HSE06 + Boltzmann transport with a constant mean free path run on Ta6Zn7 (R-3m), relaxed using the r2SCAN functional (remark: not checked against measurements) finished: [ρ(B) − ρ(0)]/ρ(0) (orbital, B ⊥ J, mean of three axes, Bλ = 100 T nm) = 4.3 %, [ρ(B) − ρ(0)]/ρ(0) (orbital, B ⊥ J, mean of three axes, Bλ = 1000 T nm) = 100 %, orbital contribution to the longitudinal magnetoresistance at Bλ = 100 T nm, averaged over x, y and z = 2.0 %, orbital contribution to the longitudinal magnetoresistance at Bλ = 1000 T nm, averaged over x, y and z = 31 %
HSE06 + Boltzmann transport with a constant mean free path run on ScNi4Sn (F-43m), relaxed using the r2SCAN functional (remark: not checked against measurements) finished: [ρ(B) − ρ(0)]/ρ(0) (orbital, B ⊥ J, mean of three axes, Bλ = 100 T nm) = 1.6 %, [ρ(B) − ρ(0)]/ρ(0) (orbital, B ⊥ J, mean of three axes, Bλ = 1000 T nm) = 42 %, orbital contribution to the longitudinal magnetoresistance at Bλ = 100 T nm, averaged over x, y and z = 0.85 %, orbital contribution to the longitudinal magnetoresistance at Bλ = 1000 T nm, averaged over x, y and z = 17 %
HSE06 + Boltzmann transport with a constant mean free path run on Pt3Sb (I4/mmm), r2SCAN structure (remark: not checked against measurements) finished: [ρ(B) − ρ(0)]/ρ(0) (orbital, B ⊥ J, mean of three axes, Bλ = 100 T nm) = 1.0 %, [ρ(B) − ρ(0)]/ρ(0) (orbital, B ⊥ J, mean of three axes, Bλ = 1000 T nm) = 49 %, orbital contribution to the longitudinal magnetoresistance at Bλ = 100 T nm, averaged over x, y and z = 0.20 %, orbital contribution to the longitudinal magnetoresistance at Bλ = 1000 T nm, averaged over x, y and z = 5.5 %
HSE06 + Boltzmann transport with a constant mean free path run on ZrAu4 (Pnma), geometry optimized at the r²SCAN level, axis convention b < a < c (remark: not checked against measurements) finished: [ρ(B) − ρ(0)]/ρ(0) (orbital, B ⊥ J, mean of three axes, Bλ = 100 T nm) = 2.1 %, [ρ(B) − ρ(0)]/ρ(0) (orbital, B ⊥ J, mean of three axes, Bλ = 1000 T nm) = 51 %, orbital contribution to the longitudinal magnetoresistance at Bλ = 100 T nm, averaged over x, y and z = 1.2 %, orbital contribution to the longitudinal magnetoresistance at Bλ = 1000 T nm, averaged over x, y and z = 21 %